adsorbed Si2H6 on Mo(110) with preadsorbed N(CH3)2 at 4.5 per nm², surface cell area 1.12 nm²
functional: r2SCAN+rVV10//rev-vdW-DF2
remark: the same calculation in rev-vdW-DF2 missed its lab check on clean surfaces; it may split as it lands
E_ad (negative = bound): -0.34 eV

NH2 on O-precovered Ru(0001) (quarter monolayer, hcp hollows, 2×2 periodicity), molecular adsorption, coverage 0.99 nm⁻²
functional: RPA@PBEsol//r2SCAN+rVV10
remark: not checked against measurements
energy of adsorption, negative when adsorption is favorable: -2.83 eV

gas-phase dissociation GaH2(NHMe)⁺ → GaH(NHMe) + H⁺
functional: ωB97M-V//ωB97X-D3(BJ)
remark: not checked against measurements
dissociation energy at 0 K: 8.56 eV

gas-phase reaction HfCl2(OH)⁻ → HfCl(OH)⁻ + Cl
functional: ωB97M-V//ωB97X-D3(BJ)
remark: not checked against measurements
dissociation energy at 0 K: 5.39 eV

OH-terminated amorphous SiO2 (4.1 OH nm⁻²), reaction Mo(CO)6 → Mo(CO)5* + CO at a full inhibitor layer of bis(dimethylamino)dimethylsilane (bound by SiMe2(NMe2)2 + H* → SiC4H12N* + C2H7N; 2.1 per nm²), less one molecule per cell,, surface cell area 1.45 nm², p = 10 Pa
functional: transition-state theory on optB88-vdW//r2SCAN+rVV10
remark: not checked against measurements; one patch of a glass that a learned potential made; the reference layer relaxed to a lower form; the slab has a lower form; with estimated vibrations
Arrhenius activation energy of the surface reaction starting from the adsorbed state at 250 °C: 1.38 eV
log10 of the forward rate constant from the adsorbed state (s⁻¹) at 250 °C: -0.4
log10 of the rate constant of the reverse reaction in s⁻¹ at 250 °C: 10.7
Arrhenius-form activation energy for release of the gaseous product from the surface at 250 °C: 0.16 eV
log10 k_des (k_des in s⁻¹) for the gaseous product at 250 °C: 12.0
log10 of the reaction probability at 250 °C: -10.2

neutral complex [Cu(C6H4O2)(H2O)2] in water, distorted tetrahedral, doublet, ligand bound by 2 phenolic O; ligand, in any protonation state: catecholate
functional: B3LYP-D4/C-PCM with no outer waters
remark: a ligand is largely a radical, so the oxidation state is only formal
highest vibrational wavenumber in the harmonic approximation: 3831 1/cm

H–Si(111) (one Si–H bond per top-layer atom), surface Si atom (bonded to 3 Si, and to Hf of the adsorbate; 0.2 Å above the adsorbate-free surface's top heavy atom) beside the adsorbed product of the step Si-H* + Hf(NEtMe)4 → Si-Hf(NEtMe)3* + HNEtMe, 0.87 nm⁻² coverage
functional: PBEsol ΔSCF on r2SCAN+rVV10 geometries
remark: its lab check passed, but had no case like this; the product may have lower forms
Si 2p3/2 BE (vs. E_vac of the adsorbate-free surface, one-point calibration to experiment): 103.79 eV
ΔE_B(Si 2p3/2) relative to the substrate line: -0.34 eV

amorphous In-Zn oxide (In:Zn = 1:1), Zn atom (neighbours O at 1.90, 1.95 and 2.00 Å; H at 1.69 Å; nearest metal In at 3.06 Å; 1.69 Å from the defect) at interstitial H (charge -1; as H on metal; nearest metals Zn at 1.7 Å, In at 1.8 Å, Zn at 2.5 Å, In at 2.8 Å and Zn at 3.3 Å)
functional: LAK ΔSCF on r2SCAN geometries
remark: not checked against measurements; a learned potential made the glass; usually not the lowest form at this charge; without the cell's charged background, about 0.2 eV higher per unit of positive charge
Zn 2p core-level binding energy shift relative to the Zn average in the defect-free film: -0.20 eV